First-principles data

Crystal; Case; Method; Remark; Result
Cmcm Pd3Te2(110) on P-3m1 La2O3(0001); -; r2SCAN+rVV10; -; "shortest nearest-neighbour distance across the interface 2.21 angstrom; interfacial dipole energy 0.94 eV"
bilayer MgAl2Se4; -; r2SCAN+rVV10; -; "interlayer normal stiffness 38.8 GPa/nm; interlayer shear stiffness 10.0 GPa/nm; vertical distance between the layers' facing surface atoms 3.353 angstrom"
LaZn (100)/SrBr2 (001) Schottky contact; -; r2SCAN+rVV10 with HSE06 band edges; this method failed a lab check: a barrier's change between two metals on one substrate; "n-type Schottky barrier height 2.02 eV; p-type Schottky barrier height 3.49 eV"
VB2 (10-12)/CuInTe2 (110) Schottky contact; -; r2SCAN+rVV10 with HSE06 band edges; this method failed a lab check: a barrier's change between two metals on one substrate; "n-type Schottky barrier height 0.21 eV; p-type Schottky barrier height 0.62 eV"
Si (100)/RuAl2 (001) junction; -; r2SCAN+rVV10; -; "ideal work of separation 2.78 J m⁻²; shortest nearest-neighbour distance across the interface 2.27 angstrom; interfacial dipole energy 0.05 eV"
NiBr2 (0001)/PbS (111) heterostructure; -; r2SCAN+rVV10 with HSE06 band edges; -; valence band step from PbS to NiBr2 -2.33 eV
MoSi2(110)/Si(001) interface with In substituted for Si; 1.12×10¹⁴ cm⁻²; DFT-HSE06; "an idealized interface; the same calculation in r2SCAN failed its lab check"; "relative energy E_rel on an interior Si lattice site (main interface site taken as zero) 1.32 eV; site energy when replacing a host atom in the third silicon atomic layer, with the main interface site taken as zero 0.20 eV; site energy w.r.t. the main interface site (substitutional, 1st Si atomic layer) 0.00 eV; dopant energy on the Si sublattice deep inside MoSi2, relative to the primary interface site 1.96 eV"
Ru(0001) on ZnTiO3(10−14) (ilmenite structure); -; r2SCAN+rVV10 with HSE06 band edges; -; n-type Schottky barrier height 1.59 eV
VN (100)/single-layer WSSe (Se side down) contact; -; r2SCAN+rVV10 with HSE06 band edges; this method failed a lab check: a barrier's change between two contacts, against spectra; "n-type Schottky barrier height 0.565 eV; p-type Schottky barrier height 1.365 eV"
ZnTe (001)–YGe interface; -; DFT-r2SCAN; -; interfacial energy -0.19 J m⁻²
Ge (111)–ZrVSi interface; -; r2SCAN with HSE06 band edges; this method failed its lab check; "n-type Schottky barrier height 0.37 eV; p-type Schottky barrier height 0.28 eV"
LaSeF (0001)/RbSmS2 (0001) heterostructure; -; r2SCAN+rVV10 with HSE06 band edges; 4f levels left out; "valence band step from RbSmS2 to LaSeF 0.84 eV; conduction band step from RbSmS2 to LaSeF 0.19 eV"
tetragonal GeO2 (110)/CdZnTe2 (100) [zincblende (110)] heterostructure; -; r2SCAN+rVV10 with HSE06 band edges; -; "valence band step from CdZnTe2 to GeO2 -2.73 eV; conduction band step from CdZnTe2 to GeO2 -0.51 eV"
Mn2Au (001)/WO3 (001) junction; -; r2SCAN+rVV10; -; "shortest nearest-neighbour distance across the interface 1.98 angstrom; interfacial dipole energy -2.26 eV"
Pnma NiSi(111) on I-4 Ni3P(100); -; r2SCAN+rVV10; -; "ideal work of separation 3.33 J m⁻²; shortest nearest-neighbour distance across the interface 2.08 angstrom; Φ(NiSi) − Φ(Ni3P) -0.31 eV"
Tl (0001)/Hf (10-11) junction; -; r2SCAN+rVV10; -; "ideal work of separation 2.24 J m⁻²; shortest nearest-neighbour distance across the interface 2.98 angstrom; Φ(Tl) − Φ(Hf) -0.28 eV"
Si (111)–W5Si3 interface, with Sc segregation; -; r2SCAN with HSE06 band edges; this method failed its lab check; "n-type Schottky barrier height 0.24 eV; p-type Schottky barrier height 0.88 eV"
crystalline Ti3Nb/amorphous HfO2 interface, interfacial oxygen 4.5 nm⁻²; -; DFT-r2SCAN; "a learned potential made the glass; this method failed its lab check"; effective gate work function φm,eff 3.786 eV
ZnSnP2 (101)/CdSiAs2 (101) heterostructure, coincidence cell 2; -; r2SCAN+rVV10 with dielectric-dependent hybrid r2SCAN band edges; not checked against measurements; "valence band step from CdSiAs2 to ZnSnP2 -0.15 eV; conduction band step from CdSiAs2 to ZnSnP2 0.09 eV"
HfSi2 on SiGe(001); -; DFT-r2SCAN; -; interfacial energy 1.41 J m⁻²
1L-BiClTe/1L-SnS2; -; r2SCAN+rVV10 with HSE06 band edges; this method failed a lab check: barrier for holes; valence band step from BiClTe to SnS2 -1.376 eV
R-3c PrAlO3(10-14) on P-4m2 InGaSb2(100) [zincblende (110)]; -; r2SCAN+rVV10; -; "ideal work of separation 0.79 J m⁻²; shortest nearest-neighbour distance across the interface 1.94 angstrom; interfacial dipole energy -0.83 eV"
NiSi3P4 (102)/cubic HfO2 (110) heterostructure; -; r2SCAN+rVV10 with HSE06 band edges; -; "valence band step from HfO2 to NiSi3P4 4.17 eV; conduction band step from HfO2 to NiSi3P4 -0.35 eV"
Ra (110)/InAs (110) junction; -; r2SCAN+rVV10; this method failed a lab check: work of separation; ideal work of separation 1.21 J m⁻²